Simulation summary

Formula & Space group & System & Theory & E_surf [J/m^2] \\
\hline
(100)-oriented tetragonal CuZn2AlS4 surface & I-4 & - & r²SCAN & 1.17 \\
(212)-oriented tetragonal HfBeGa2 surface & P4/mmm & - & r²SCAN & 1.55 \\
(010)-oriented orthorhombic LaBiO2Te surface & Cmcm & - & r2SCAN+rVV10 & 0.78 \\
(110)-oriented cubic OsIr3Al4 surface & Im-3m & - & r²SCAN & 2.52 \\
(10-13)-oriented hexagonal WAlC2 surface & P63/mmc & - & r²SCAN & 1.89 \\
(012)-oriented GdAlO3 perovskite surface & - & - & r²SCAN & 1.73 \\
(112)-oriented tetragonal SrOs3RhB4 surface & I-4 & - & r²SCAN & 1.93 \\
(301)-oriented monoclinic Ca2Lu2TaN5 surface & C2 & - & r²SCAN & 1.14 \\
Ac2O3 & C2/m & (20-1) surface & r²SCAN & 0.88 \\
(31-1)-oriented monoclinic In3AsSe3 surface & Cm & - & r2SCAN+rVV10 & 0.55 \\
(210)-oriented cubic ScMgRuSb surface & F-43m & - & r²SCAN & 0.85 \\
(111)-oriented cubic VMnCoGa surface & F-43m & - & r²SCAN & 2.00 \\